{"formula": "In2Al4N3P3", "sg": "P1", "case": "Zn atom occupying an In lattice site (site 1 of 2), site fraction 1/4", "xc": "r²SCAN", "density of states within about 0.4 eV of the Fermi energy [states/eV per atom]": 0.109}
{"formula": "LaPt2Zn4", "sg": "P42/mnm", "xc": "TM", "density of states within about 0.4 eV of the Fermi energy [states/eV per atom]": 0.387}
{"formula": "Ti2MnFePt2Al2", "sg": "P-4m2", "case": "Ru atom occupying a Fe lattice site, site fraction 1/4", "xc": "r²SCAN", "density of states within about 0.4 eV of the Fermi energy [states/eV per atom]": 0.243, "DOS spin polarization near EF [%]": 34.07, "M_tot per cell [Bohr magnetons]": 4.001, "maximum atom-resolved spin moment [Bohr magnetons]": 1.953}
{"formula": "ScMnAsO", "sg": "P4/nmm", "xc": "GGA-PBEsol", "density of states within about 0.4 eV of the Fermi energy [states/eV per atom]": 0.381, "DOS spin polarization near EF [%]": -22.69, "maximum atom-resolved spin moment [Bohr magnetons]": 1.688}